Simulation summary

FeTe2V [Pmna, #53] | r²SCAN+rVV10 | Te 5p PDOS per atom integrated over occupied states 4.4 | mean energy of the filled tellurium 5p states measured from the Fermi level -3.33 eV
CmFeC2 [Amm2, #38] | r²SCAN | C 2p PDOS per atom integrated over occupied states 3.2 | mean energy of the filled carbon 2p states measured from the Fermi level -5.02 eV
BaBiKO4 [I4mm, #107] | r²SCAN | Bi 6p PDOS per atom integrated over occupied states 1.1 | band center ε_6p − E_VBM of occupied Bi states -3.55 eV | O 2p PDOS per atom integrated over occupied states 5.1 | band center ε_2p − E_VBM of occupied O states -1.33 eV
LaAcH6 [R-3m] | r²SCAN | La 5d PDOS per atom integrated over occupied states 1.7 | band center ε_5d − E_VBM of occupied La states -4.73 eV | La 4f PDOS per atom integrated over occupied states 0.2 | band center ε_4f − E_VBM of occupied La states -3.39 eV | Ac 6d PDOS per atom integrated over occupied states 1.8 | band center ε_6d − E_VBM of occupied Ac states -4.81 eV
Cl5Cs12O3 [P-62m, #189] | r²SCAN+rVV10 | Cs 5p PDOS per atom integrated over occupied states 5.9 | mean energy of the filled cesium 5p states measured from the Fermi level -11.05 eV | O 2p PDOS per atom integrated over occupied states 5.4 | mean energy of the filled oxygen 2p states measured from the Fermi level -2.54 eV | Cl 3p PDOS per atom integrated over occupied states 5.8 | mean energy of the filled chlorine 3p states measured from the Fermi level -5.85 eV
NbRhTaTi [P4mm, #99] | r²SCAN | Rh 4d PDOS per atom integrated over occupied states 8.3 | mean energy of the filled rhodium 4d states measured from the Fermi level -3.36 eV
Ba7Pd5 [C2/m, #12] | r²SCAN | Ba 5p PDOS per atom integrated over occupied states 6.0 | mean energy of the filled barium 5p states measured from the Fermi level -14.08 eV | Pd 4d PDOS per atom integrated over occupied states 9.7 | mean energy of the filled palladium 4d states measured from the Fermi level -2.69 eV
MoNb2 [I4/mmm, #139] | r²SCAN | Nb 4d PDOS per atom integrated over occupied states 4.2 | mean energy of the filled niobium 4d states measured from the Fermi level -1.88 eV | Mo 4d PDOS per atom integrated over occupied states 5.3 | mean energy of the filled molybdenum 4d states measured from the Fermi level -1.93 eV
1T-Se2Ta | r²SCAN+rVV10 | Ta 5d PDOS per atom integrated over occupied states 3.9 | Se 4p PDOS per atom integrated over occupied states 4.3 | mean energy of the filled selenium 4p states measured from the Fermi level -3.85 eV
AgHg2InTe4 [I-42m] | r²SCAN+rVV10 | Ag 4d PDOS per atom integrated over occupied states 9.9 | band center ε_4d − E_VBM of occupied Ag states -3.88 eV | Hg 5d PDOS per atom integrated over occupied states 10 | band center ε_5d − E_VBM of occupied Hg states -7.06 eV | In 5s PDOS per atom integrated over occupied states 1.1 | band center ε_5s − E_VBM of occupied In states -6.34 eV
AgIn2Zn2 [P4/mbm, #127] | r²SCAN | Ag 4d PDOS per atom integrated over occupied states 9.8 | mean energy of the filled silver 4d states measured from the Fermi level -5.08 eV | Zn 3d PDOS per atom integrated over occupied states 10 | mean energy of the filled zinc 3d states measured from the Fermi level -7.77 eV | In 5s PDOS per atom integrated over occupied states 1.5 | mean energy of the filled indium 5s states measured from the Fermi level -5.01 eV
CuFeMg30O32 [P4/mmm, #123] | r²SCAN+U | Cu 3d PDOS per atom integrated over occupied states 9.3 | band center ε_3d − E_VBM of occupied Cu states -3.18 eV | Fe 3d PDOS per atom integrated over occupied states 6.2 | band center ε_3d − E_VBM of occupied Fe states -3.35 eV | O 2p PDOS per atom integrated over occupied states 5.5 | band center ε_2p − E_VBM of occupied O states -4.05 eV
Rb3AgMo2O8 [P-3m1] | r²SCAN | Rb 4p PDOS per atom integrated over occupied states 6.0 | band center ε_4p − E_VBM of occupied Rb states -9.35 eV | Ag 4d PDOS per atom integrated over occupied states 9.9 | band center ε_4d − E_VBM of occupied Ag states -0.99 eV | Mo 4d PDOS per atom integrated over occupied states 3.5 | band center ε_4d − E_VBM of occupied Mo states -4.22 eV
MgPtSe2 [Immm, #71] | r²SCAN+rVV10 | Pt 5d PDOS per atom integrated over occupied states 8.8 | mean energy of the filled platinum 5d states measured from the Fermi level -3.62 eV | Se 4p PDOS per atom integrated over occupied states 4.6 | mean energy of the filled selenium 4p states measured from the Fermi level -3.19 eV
AuBa2In [P21/m, #11] | r²SCAN | Ba 5p PDOS per atom integrated over occupied states 6.0 | mean energy of the filled barium 5p states measured from the Fermi level -14.39 eV | Au 5d PDOS per atom integrated over occupied states 9.8 | mean energy of the filled gold 5d states measured from the Fermi level -4.56 eV | In 5s PDOS per atom integrated over occupied states 1.6 | mean energy of the filled indium 5s states measured from the Fermi level -5.27 eV
F4Hg2Pu [C2/m, #12] | r²SCAN+U | Hg 5d PDOS per atom integrated over occupied states 10 | mean energy of the filled mercury 5d states measured from the Fermi level -6.19 eV | Pu 6d PDOS per atom integrated over occupied states 1.0 | mean energy of the filled plutonium 6d states measured from the Fermi level -5.85 eV | Pu 5f PDOS per atom integrated over occupied states 4.9 | mean energy of the filled plutonium 5f states measured from the Fermi level -1.90 eV
C12H12N2O3S [P-1, #2] | r²SCAN+rVV10 | N 2p PDOS per atom integrated over occupied states 2.7 | band center ε_2p − E_VBM of occupied N states -5.69 eV | S 3p PDOS per atom integrated over occupied states 3.9 | band center ε_3p − E_VBM of occupied S states -2.57 eV
Ag2Al2S3Te [C2, #5] | r²SCAN | Ag 4d PDOS per atom integrated over occupied states 9.9 | band center ε_4d − E_VBM of occupied Ag states -2.93 eV | Al 3p PDOS per atom integrated over occupied states 1.7 | Te 5s PDOS per atom integrated over occupied states 1.7 | band center ε_5s − E_VBM of occupied Te states -10.73 eV | Te 5p PDOS per atom integrated over occupied states 4.6
V2Ni6Pd [C2/m] | r²SCAN | V 3d PDOS per atom integrated over occupied states 3.9 | mean energy of the filled vanadium 3d states measured from the Fermi level -2.42 eV | Ni 3d PDOS per atom integrated over occupied states 8.8 | mean energy of the filled nickel 3d states measured from the Fermi level -2.04 eV | Pd 4d PDOS per atom integrated over occupied states 9.2 | mean energy of the filled palladium 4d states measured from the Fermi level -4.07 eV
Br6Cs2NaNi [P-3m1, #164] | r²SCAN+U+rVV10 | Cs 5p PDOS per atom integrated over occupied states 6.0 | mean energy of the filled cesium 5p states measured from the Fermi level -6.67 eV | Ni 3d PDOS per atom integrated over occupied states 8.3 | mean energy of the filled nickel 3d states measured from the Fermi level -3.48 eV | Br 4p PDOS per atom integrated over occupied states 5.5 | mean energy of the filled bromine 4p states measured from the Fermi level -1.40 eV
Ag3Cs4CuF12 [Im-3m, #229] | r²SCAN+U | Cs 5p PDOS per atom integrated over occupied states 6.0 | mean energy of the filled cesium 5p states measured from the Fermi level -6.11 eV | Ag 4d PDOS per atom integrated over occupied states 9.5 | mean energy of the filled silver 4d states measured from the Fermi level -2.42 eV | Cu 3d PDOS per atom integrated over occupied states 8.8 | mean energy of the filled copper 3d states measured from the Fermi level -5.50 eV
CrNi9Sb2 [P4/mmm] | r²SCAN | Sb 5p PDOS per atom integrated over occupied states 3.6 | mean energy of the filled antimony 5p states measured from the Fermi level -5.45 eV
F6PbPu [R-3m, #166] | r²SCAN+U | Pu 5f PDOS per atom integrated over occupied states 4.6 | band center ε_5f − E_VBM of occupied Pu states -1.57 eV | F 2p PDOS per atom integrated over occupied states 5.5 | band center ε_2p − E_VBM of occupied F states -3.45 eV
Au2BaBiSn [P21/m, #11] | r²SCAN+rVV10 | Ba 5p PDOS per atom integrated over occupied states 6.0 | mean energy of the filled barium 5p states measured from the Fermi level -13.77 eV | Au 5d PDOS per atom integrated over occupied states 9.7 | mean energy of the filled gold 5d states measured from the Fermi level -4.72 eV | Sn 5s PDOS per atom integrated over occupied states 1.6 | mean energy of the filled tin 5s states measured from the Fermi level -7.47 eV